DFT results

L21 Fe2MnSi, neutral silicon vacancy defect (Vac_{Si}), μ_Si at the Si-rich limit
functional: r2SCAN meta-GGA
remark: ends as Fe on Si's site beside a vacancy of Fe
formation energy of the unrelaxed defect: 4.87 eV
change in total magnetization: 3.8 μ_B

LaCuOS [P4/nmm], neutral oxygen vacancy defect (Vac_{O}), μ_O at the O-rich limit
functional: r2SCAN meta-GGA
formation energy of the unrelaxed defect: 6.65 eV
change in total magnetization: 0.0 μ_B